Computed values

| Formula | Space group | Case | Theory | Remark | Result |
|---|---|---|---|---|---|
| SnCa₂GeSe₄ | No. 10 | biaxially strained by -0.75% in the (001) plane | AK13 | - | mean electronic relative permittivity 8.300; long-wavelength refractive index (mean over directions) 2.881 |
| Sc2ZrIn | P4/mmm | - | DFT-HSE06 | without LO-TO splitting | highest zone-center phonon 212 cm⁻¹ |